crystal; symmetry; case; functional; E_surf [J/m2]
BaAl3Si; I4mm; (112) face; DFT (r2SCAN); 0.66